Calculated properties

crystal & space group & system & functional & remark & result \\
\hline
GeSnSTe & P4/mmm & P = 6 GPa & DFT-r2SCAN & - & volume per atom 24 Å^3/atom \\
Sc5P4S & I4/mmm & at 6 GPa & DFT (LDA) & - & D(E) averaged from about 0.2 eV below to about 0.2 eV above E$_F$ 0.202 states/eV per atom \\
PbGeBr4 & P2/m & - & r2SCAN+rVV10 & - & computed VBM–CBM gap 2.5 eV \\
Fr3RbCu4 & Pmmm & +1% biaxial strain in the (001) plane & DFT-HSE06 & - & volume per atom 44 Å^3/atom \\
MnPt7Si2 & I4/mmm & -3% uniaxial strain along [001] & DFT-PBEsol & - & volume per atom 15 Å^3/atom \\
Ga$_2$B$_4$N$_3$As$_3$ & Amm2 & - & DFT (LDA) & - & computed lowest direct bandgap 1.008 eV \\
lead tin sulfide Pb$_2$SnS$_3$ & Pmmn & - & DFT-HSE06 & doubtful: it includes the strain energy of another functional's geometry & ΔE$_f$ -0.5 eV/atom \\
chromium manganese germanide CrMnGe & P6$_3$/mmc & - & DFT-r2SCAN & doubtful & total magnetic moment per atom 1.7 μB per atom \\
beryllium cadmium zinc selenide BeCdZnSe$_3$ & Imm2 & uniaxial [010] strain of -2.4% & DFT-PBEsol & - & strain energy E$_s$ 3.236 meV/atom; tension-positive uniaxial stress -1.908 GPa \\
Ti3NiPd2Ge2Si & Amm2 & - & DFT-PBEsol & - & D(E) averaged from about 0.2 eV below to about 0.2 eV above E$_F$ 0.589 states/eV per atom \\
Ta-W-Ru compound Ta$_5$W$_4$Ru & P4/mmm & - & HISS & - & computed VBM–CBM gap 0.0 eV \\
Au8Zn2Mg & C2/m & on the lattice of Au8Zn2Ga & DFT-HSE06 & - & D(E) averaged from about 0.4 eV below to about 0.4 eV above E$_F$ 0.227 states/eV per atom \\
SnSSe & - & sheet & HSE06@PBE & doubtful & EA 5.2 eV \\
Gd-Co-Zn compound Gd$_3$Co$_2$Zn & P4/mmm & - & PET-OMat-S (machine-learned potential) & without LO-TO splitting & maximum zone-center phonon frequency (no LO-TO splitting) 140 cm⁻¹ \\
NbCoNO & P4/nmm & - & DFT-HSE06 & - & computed VBM–CBM gap 0.0 eV \\
Bi$_2$O$_2$Se & I4/mmm & under uniaxial strain of +1.5% in the [100] direction, other dimensions fixed & DFT-HSE06 & - & computed VBM–CBM gap 1.0 eV \\